According to perturbation theory for the Raman spectrum (r²SCAN, on rev-vdW-DF2's modes), HgCl2 (space group Pnma, no. 62) has a fraction of the total integrated Raman intensity in the strongest peak of 51 %.